With r²SCAN+rVV10, we obtain for a free-standing (001) film of 6 cation layers cut from tetragonal (P42/nmc) Hf0.5Zr0.5O2 (indexed on a 3.6 × 3.6 × 5.2 Å cell, Hf and Zr in alternate planes, at +1.5% biaxial strain, bare) (remark: not checked against measurements) an energy of the equally strained crystal that it was cut from relative to the bulk monoclinic (P21/c) phase without strain of 122.5 meV per cation.